DFT results

a-InGaZnO (In:Ga:Zn = 4:1:1), Ga atom (bonded to 4 O at 1.83 to 1.98 Å), quenched, defect-free, sample ID 4
functional: LAK on r2SCAN geometries
remark: such values missed their lab check; a learned potential made the glass
⁷¹Ga QCC (C_Q): -25.1 MHz

amorphous InGaZnO4 (cooled at 270 K/ps), Ga atom (bonded to 4 O at 1.84 to 1.88 Å), defect-free, quenched sample 4
functional: r2SCAN with semicore states
remark: such values missed their lab check; a learned potential made the glass; the sign means little, as η is near 1
⁷¹Ga QCC (C_Q): -8.6 MHz

a-InGaZnO (In:Ga:Zn = 3:1:1), Ga atom (bonded to 5 O; 3.49 Å from the defect) at an O vacancy holding one H (charge -1; as H on metal; the missing O was bonded to 2 In and 1 Zn; nearest metals In at 1.6 Å, In at 2.1 Å, In at 2.2 Å, Zn at 2.6 Å and Zn at 3.1 Å)
functional: HSE06 on r2SCAN geometries
remark: such values missed their lab check; a learned potential made the glass; it may ionize in a larger cell; metals trap two of the electrons, and in HSE06 such forms are almost never as stable as charge +1; the sign means little, as η is near 1
⁷¹Ga QCC (C_Q): 23.2 MHz

a-InGaZnO (In:Ga:Zn = 2:3:1), Ga atom (bonded to 5 O; 3.07 Å from the defect) at interstitial H (charge -1; as H on metal; nearest metals Ga at 1.5 Å, Ga at 1.9 Å, Ga at 3.1 Å, Ga at 3.6 Å and In at 3.8 Å)
functional: HSE06 on r2SCAN geometries
remark: such values missed their lab check; a learned potential made the glass; usually not the lowest form at this charge; includes a lasting rearrangement of the glass
⁷¹Ga QCC (C_Q): 20.6 MHz

amorphous oxide of In and Ga in the atomic ratio 1:1, Ga atom (bonded to 4 O; 3.81 Å from the defect) at an O vacancy (charge +2; the missing O was bonded to 1 In and 2 Ga; nearest metals Ga at 1.9 Å, In at 2.5 Å, Ga at 2.7 Å, In at 3.4 Å and Ga at 3.5 Å)
functional: HSE06 on r2SCAN geometries
remark: such values missed their lab check; a learned potential made the glass; includes a lasting rearrangement of the glass
⁷¹Ga QCC (C_Q): 23.6 MHz

a-InGaZnO (In:Ga:Zn = 1:3:6), Ga atom (bonded to 5 O; to 4 O without the defect; 2.46 Å from the defect) at interstitial H (charge +1; as a hydroxyl; nearest metals Zn at 2.4 Å, Ga at 2.4 Å, Ga at 2.5 Å, Ga at 2.5 Å and Zn at 2.6 Å)
functional: r2SCAN
remark: such values missed their lab check; a learned potential made the glass; includes a lasting rearrangement of the glass
⁷¹Ga QCC (C_Q): -16.5 MHz
asymmetry ηQ of the quadrupole coupling tensor: 0.24

amorphous In-Ga oxide (In:Ga = 1:5), Ga atom (bonded to 4 O; 3.86 Å from the defect) at an O vacancy holding one H (charge -1; as H on metal; the missing O was bonded to 1 In and 3 Ga; nearest metals Ga at 1.5 Å, Ga at 2.1 Å, Ga at 2.1 Å, In at 2.3 Å and In at 3.5 Å)
functional: LAK on r2SCAN geometries
remark: such values missed their lab check; a learned potential made the glass; metals trap two of the electrons, and in HSE06 such forms are almost never as stable as charge +1
⁷¹Ga QCC (C_Q): 24.1 MHz

amorphous In-Ga-Zn oxide (In:Ga:Zn = 3:1:2), Ga atom (bonded to 4 O; 3.70 Å from the defect) at an O vacancy holding one H (charge +1; as H on metal; the missing O was bonded to 3 In and 1 Zn; nearest metals Zn at 1.8 Å, In at 2.1 Å, In at 2.5 Å, In at 2.6 Å and Zn at 3.6 Å)
functional: r2SCAN
remark: such values missed their lab check; a learned potential made the glass
⁷¹Ga QCC (C_Q): 12.2 MHz
asymmetry ηQ of the quadrupole coupling tensor: 0.69

amorphous Ga2O3, Ga atom (bonded to 5 O; 3.85 Å from the defect) at an O vacancy (charge 0; the missing O was bonded to 3 Ga; nearest metals Ga at 1.5 Å, Ga at 1.6 Å, Ga at 2.2 Å, Ga at 3.4 Å and Ga at 3.5 Å)
functional: r2SCAN
remark: such values missed their lab check; a learned potential made the glass
⁷¹Ga QCC (C_Q): -11.9 MHz
asymmetry ηQ of the quadrupole coupling tensor: 0.83

amorphous oxide of In and Ga in the atomic ratio 3:1, Ga atom (bonded to 4 O at 1.79 to 1.89 Å), quenched, defect-free, sample ID 3
functional: r2SCAN with semicore states
remark: such values missed their lab check; a learned potential made the glass
⁷¹Ga QCC (C_Q): 21.0 MHz

amorphous In-Ga-Zn oxide (In:Ga:Zn = 3:2:1), Ga atom (bonded to 4 O; 2.84 Å from the defect) at an O vacancy holding two H (charge 0; as two H on metals; the missing O was bonded to 2 In and 1 Zn; nearest metals In at 2.0 Å, Zn at 2.3 Å, In at 2.4 Å, Ga at 2.8 Å and Ga at 3.4 Å)
functional: HSE06 on r2SCAN geometries
remark: such values missed their lab check; a learned potential made the glass
⁷¹Ga QCC (C_Q): -18.6 MHz

amorphous In-Ga-Zn oxide (In:Ga:Zn = 1:3:2), Ga atom (bonded to 4 O; 3.80 Å from the defect) at interstitial H (charge +1; as a hydroxyl; nearest metals Zn at 2.4 Å, In at 2.4 Å, Zn at 2.5 Å, Zn at 2.7 Å and Zn at 2.7 Å)
functional: r2SCAN
remark: such values missed their lab check; a learned potential made the glass
⁷¹Ga QCC (C_Q): 5.9 MHz
asymmetry ηQ of the quadrupole coupling tensor: 0.54